## rutile GeO2 (space group P42/mnm), N on O's site next to a vacancy of O, charge +2, spin 1/2, about C2v symmetry, nucleus: Ge with 5 O at 1.85 to 1.87 Å and 1 N at 2.11 Å, 2.11 Å from the atom with the most spin
HSE results
e²qQ/h of ⁷³Ge: 20.6 MHz
EFG asymmetry parameter η: 0.89
N↑ − N↓ in the atom's Voronoi cell: -0.006 electrons
atomic s spin population ρ$_s$ (PAW sphere): -0.002 electrons
p-orbital spin population in the atom's PAW sphere: -0.006 electrons
integrated d spin density inside the atomic PAW sphere: -0.001 electrons